DFT results

Compound, Functional, Remark, Energy barrier for Mg interstitial or interstitialcy migration along [001] [eV]
Mg diffusion along the Σ5 (310)[001] symmetric tilt grain boundary in fcc Rh, RPBE, the same calculation in r2SCAN missed its lab check; may depend on the cell's width, 0.86